orthorhombic Ba$_{2}$Nb$_{2}$O$_{7}$ [Cmc2$_{1}$, No. 36], Hf-for-Nb substitution (6-fold site), 1 in 8 / PBEsol (remark: doubtful: it relaxed to a cell whose proportions differ from the given one's by over 8%) / computed largest spacing between adjacent energy levels near the Fermi level 2.441 eV / computed E$_{gap}$ (HOMO-LUMO) 0.022 eV
hexagonal BeO [P6$_{3}$/m, No. 176], neutral He interstitial defect, 36-atom cell / mBEEF / computed largest spacing between adjacent energy levels near the Fermi level 7.859 eV / computed E$_{gap}$ (HOMO-LUMO) 7.859 eV [lab value: undoped BeO (wurtzite, P63mc): band gap 10.5 eV (approximate value)]